CaHPZn (P6_3mc) / DFT-PBEsol / electron band mass 0.39 m0
CMoNb2 (Cmcm) / PET-OMat-S (machine-learned potential) (remark: without LO-TO splitting) / maximum zone-center phonon frequency (no LO-TO splitting) 463 cm-1
AsGa4NP2 (Pmm2) / DFT-r2SCAN / V/N 18.3 Å3/atom
Cl6MgMn2 (C2/m) / rVV10 (remark: not the ground state) / heat of formation -1.52 eV atom⁻¹
C10H14O4Pt (P-1), P = 4 GPa / optB88-vdW / calculated band gap Eg 2.10 eV
GeIrSr2 (R3m) / DFT-HSE06 / heat of formation -0.51 eV atom⁻¹
BiNb2Te3 (P-3m1), on the lattice of BiSb2Te3 / DFT (LDA) (remark: doubtful: a control may not isolate what it is meant to, or may not be quite as described) / N(E) within ~0.4 eV of EF 0.584 states/eV per atom
Rb2AgF5 (P4/mmm), -1.5% uniaxial strain along [100] / DFT-HSE06 (remark: doubtful) / calculated band gap Eg 0.47 eV
AlIn4P3Sb2 (Imm2), using the In4AlAs3Sb2 cell parameters / MACE-MPA-0 (machine-learned potential) / K0 41 GPa
Al6CoNiPt2 (Pm), (001) in-plane biaxial strain of +1.5% / WC / N(E) within ~0.2 eV of EF 0.317 states/eV per atom
Ag4Ga5In (Cm) / PET-OMat-S (machine-learned potential) / V/N 20.2 Å3/atom
Pt2SnY (P6_3/mmc) / optB88-vdW (remark: doubtful: it includes the strain energy of another functional's geometry) / heat of formation -0.98 eV atom⁻¹